Formula; Space group; Theory; Remark; Result
Ca3CdFe12Ti16O48; R3, #146; r2SCAN+U; the magnetic order is undecided; "max. atomic moment 3.43 μB; μ0M 0.67 T; energy change from FM to the most stable non-FM ordering 0.0 meV per magnetic atom"
hexavanadium tridecaoxide; Fmmm, #69; r2SCAN; the magnetic order is undecided; "max. atomic moment 0.77 μB; μ0M 0.00 T; modulus of the electron spin polarization P(EF) 0.00 %; energy change from FM to the most stable non-FM ordering -1 meV per magnetic atom"